Compound & Symmetry & Method & Remark & Formation energy from the elements [eV/atom] \\
\hline
rhombohedral Ba3W2O9 & #166 & r2SCAN+D3(BJ) & doubtful: it includes the strain energy of another functional's geometry & -2.96 \\
NbTa2MoB4 & Amm2 & DFT (PBEsol) & - & -0.79 \\
rhombohedral NaAg2AlF6 & #148 & MS-B86bl & - & -2.24 \\
monoclinic ordered Mg0.5Cd0.5S & #6 & hybrid DFT (HSE06) & doubtful: it includes the strain energy of another functional's geometry & -1.05 \\
monoclinic La3Y3Bi3TeSe2 & #8 & DFT (r2SCAN) & - & -1.59 \\
orthorhombic ScW2B4 & #71 & DFT-LDA & - & -0.71 \\
monoclinic Ga3AlN3As & #6 & DFT (PBEsol) & - & -0.42 \\
cubic V6IrAl & #200 & DFT (r2SCAN) & - & -0.39 \\
Ti3W2 & R-3m & SevenNet-0 (machine-learned potential) & - & -0.24 \\
tetragonal YCuP2 & #119 & DFT-LDA & - & -0.90 \\
monoclinic Cs3RbCu2AsP & #6 & DFT-LDA & doubtful: it includes the strain energy of another functional's geometry & -0.33 \\
tetragonal YCoNiB2 & #119 & hybrid DFT (HSE06) & - & -0.40 \\
orthorhombic WHfSi2 & #44 & hybrid DFT (HSE06) & - & -0.20 \\
hexagonal Ti3Ir2Ga3 & #189 & hybrid DFT (HSE06) & doubtful: it includes the strain energy of another functional's geometry & -0.79 \\
tetragonal V3Au2 & #139 & DFT (PBEsol) & - & -0.10 \\
trigonal TaWMo2C4 & #156 & DFT (PBEsol) & - & -0.24 \\